PBEsol on HSE06 bands + spin-orbit coupling run on InGaN2 [P-4m2], -2.4% uniaxial strain along [001] finished: one-third of the trace of the electron mobility tensor at 300 K = 2811 cm² V⁻¹ s⁻¹, μe along the stress axis at 300 K = 2659 cm² V⁻¹ s⁻¹, mean transverse electron mobility (⊥ to the loading axis, 300 K) = 2887 cm² V⁻¹ s⁻¹, one-third of the trace of the hole mobility tensor at 300 K = 108.7 cm² V⁻¹ s⁻¹, hole mobility along the stress direction at 300 K = 95.76 cm² V⁻¹ s⁻¹, μp (⊥ stress, avg., 300 K) = 115.2 cm² V⁻¹ s⁻¹
PBEsol on HSE06 bands + spin-orbit coupling run on trigonal ordered Mg0.5Zn0.5O [No. 156], +1% (0001) biaxial strain finished: one-third of the trace of the electron mobility tensor at 300 K = 174.7 cm² V⁻¹ s⁻¹, 300 K electron mobility averaged within the strain plane = 201.2 cm² V⁻¹ s⁻¹, electron drift mobility at 300 K, perpendicular to the strain plane = 121.7 cm² V⁻¹ s⁻¹
PBEsol on HSE06 bands + spin-orbit coupling run on zincblende Si0.5Ge0.5, -0.5% (001) biaxial strain finished: one-third of the trace of the electron mobility tensor at 300 K = 1075 cm² V⁻¹ s⁻¹, 300 K electron mobility averaged within the strain plane = 867.6 cm² V⁻¹ s⁻¹, electron drift mobility at 300 K, perpendicular to the strain plane = 1491 cm² V⁻¹ s⁻¹, one-third of the trace of the hole mobility tensor at 300 K = 1908 cm² V⁻¹ s⁻¹, in-plane averaged hole mobility μh (strained plane, T = 300 K) = 2035 cm² V⁻¹ s⁻¹, hole mobility perpendicular to the strained plane at 300 K = 1653 cm² V⁻¹ s⁻¹
PBEsol on HSE06 bands + spin-orbit coupling run on orthorhombic ordered In0.5Al0.5P0.5As0.5 [No. 25], -0.5% (001) biaxial strain finished: one-third of the trace of the electron mobility tensor at 300 K = 372.4 cm² V⁻¹ s⁻¹, 300 K electron mobility averaged within the strain plane = 306.2 cm² V⁻¹ s⁻¹, electron drift mobility at 300 K, perpendicular to the strain plane = 504.7 cm² V⁻¹ s⁻¹, one-third of the trace of the hole mobility tensor at 300 K = 277.8 cm² V⁻¹ s⁻¹, in-plane averaged hole mobility μh (strained plane, T = 300 K) = 316.0 cm² V⁻¹ s⁻¹, hole mobility perpendicular to the strained plane at 300 K = 201.2 cm² V⁻¹ s⁻¹